Computed values

hexagonal U2Co3Si (P63/mmc, no. 194) (+3.6% biaxial strain in the (0001) plane) was studied in LDA, where its calculated E_g equals 0.00 eV.
Within r²SCAN, tetragonal Mn2Cu3 (I4/mmm, no. 139) (remark: not the ground state) is found to have a calculated E_g of 0.00 eV.
orthorhombic Pb2GeBeTe4 (Cmmm, no. 65) was studied in HSE06, where its calculated E_g equals 0.35 eV.
Within HISS+SOC, orthorhombic HfZr5GaSb2 (Amm2, no. 38) (-3% biaxial strain in the (001) plane) is found to have a calculated E_g of 0.00 eV.